[PBE] VTaNbC₃ (I4mm): calculated bandgap energy = 0.00 eV
[PBEsol] KNa2CuO2 (I4mm), at 8 GPa (remark: doubtful): harmonic mean of the directional hole effective masses = 2.283 m₀